r²SCAN+rVV10 run on a 3-layer stack of MoS2 in AbA BcB CaC stacking, sites lettered from the bottom, anions in capitals (remark: not checked against measurements) finished: average electrostatic potential at the atoms of layer 2 relative to those of layer 1 (layers numbered from the bottom) = -46.9 mV, charge transfer (CT) in electrons from lower layer 1 to upper layer 2 = 1.67 ×10¹² cm⁻², average electrostatic potential at the atoms of layer 3 relative to those of layer 2 (layers numbered from the bottom) = -61.9 mV, charge transfer (CT) in electrons from lower layer 2 to upper layer 3 = 1.78 ×10¹² cm⁻²
r²SCAN+rVV10 run on an 8-layer stack of BN in Ab Bc Ca Ab Bc Ca Ab Bc stacking, sites lettered from the bottom, anions in capitals (remark: not checked against measurements) finished: average electrostatic potential at the atoms of layer 2 relative to those of layer 1 (layers numbered from the bottom) = 143.5 mV, charge transfer (CT) in electrons from lower layer 1 to upper layer 2 = -3.27 ×10¹² cm⁻², average electrostatic potential at the atoms of layer 3 relative to those of layer 2 (layers numbered from the bottom) = 127.0 mV, charge transfer (CT) in electrons from lower layer 2 to upper layer 3 = -3.22 ×10¹² cm⁻², average electrostatic potential at the atoms of layer 4 relative to those of layer 3 (layers numbered from the bottom) = 126.2 mV, charge transfer (CT) in electrons from lower layer 3 to upper layer 4 = -3.24 ×10¹² cm⁻²
r²SCAN+rVV10 run on a 5-layer stack of WSe2 in AbA BcB AbA BcB CbC stacking, sites lettered from the bottom, anions in capitals (remark: not checked against measurements) finished: average electrostatic potential at the atoms of layer 2 relative to those of layer 1 (layers numbered from the bottom) = -38.9 mV, charge transfer (CT) in electrons from lower layer 1 to upper layer 2 = 1.36 ×10¹² cm⁻², average electrostatic potential at the atoms of layer 3 relative to those of layer 2 (layers numbered from the bottom) = 46.7 mV, charge transfer (CT) in electrons from lower layer 2 to upper layer 3 = -1.48 ×10¹² cm⁻², average electrostatic potential at the atoms of layer 4 relative to those of layer 3 (layers numbered from the bottom) = -47.6 mV, charge transfer (CT) in electrons from lower layer 3 to upper layer 4 = 1.47 ×10¹² cm⁻²
LDA run on AbA-BcB-CaC-AbA stacked 4-layer WS2, site order: bottom to top, uppercase = anion (remark: not checked against measurements) finished: average electrostatic potential at the atoms of layer 2 relative to those of layer 1 (layers numbered from the bottom) = -66.6 mV, average electrostatic potential at the atoms of layer 3 relative to those of layer 2 (layers numbered from the bottom) = -79.0 mV, average electrostatic potential at the atoms of layer 4 relative to those of layer 3 (layers numbered from the bottom) = -91.1 mV